Within optB88-vdW, ReW7 (space group C2/m, monoclinic) is found to have a formation energy of 0.02 eV/atom.
ruthenium monosilicide (RuSi) (space group F-43m, cubic) was studied in DFT (r2SCAN), where its formation energy equals 0.27 eV/atom. As measured, RuSi (phase not stated) has a formation enthalpy of -84.5 kJ/mol (298 K).
RhCoAl2 (space group P4/mmm) was studied in MACE-MPA-0 (machine-learned potential), where its formation energy equals -0.84 eV/atom.
Ga8PAs7 (space group Pm, monoclinic) was studied in PET-OMAD-S (machine-learned potential), where its formation energy equals -0.32 eV/atom.
Within LAK, HfNb3O8 (space group Pmmm) (remark: doubtful: it includes the strain energy of another functional's geometry) is found to have a formation energy of -2.96 eV/atom.
Al3InPSbAs2 (space group Amm2, orthorhombic) was studied in DFT (PBE), where its formation energy equals -0.30 eV/atom.
AgCuIn2Se4 (space group Ama2) was studied in DFT (PBEsol), where its formation energy equals -0.31 eV/atom.
Within PET-OMat-S (machine-learned potential), Al2CuCo (space group Fm-3m, cubic) is found to have a formation energy of -0.37 eV/atom.
LaOs3Si2 (space group P6/mmm) was studied in SevenNet-l3i5 (machine-learned potential), where its formation energy equals -0.45 eV/atom.
Ta2O5 (space group C2/m) (started as C2) was studied in DFT (PBEsol), where its formation energy equals -2.77 eV/atom. When Ta2O5 (phase not stated) is measured, the formation enthalpy is -486 kcal/mol (298 K).
Within DFT (PBEsol), Ni3Fe2Mn (space group C2/m, monoclinic) is found to have a formation energy of 0.06 eV/atom.
Within SevenNet-0 (machine-learned potential), Al5P2As3 (space group R3m, rhombohedral) is found to have a formation energy of -0.55 eV/atom.